According to TPSS, Li₂TaNbSe₆ (R3) has a mh* (harmonic average over directions) of 0.461 m₀. At the DFT (r2SCAN) level, LaBiAl₂O₆ (Fm-3m) (remark: doubtful) shows a mh* (harmonic average over directions) of 1.269 m₀.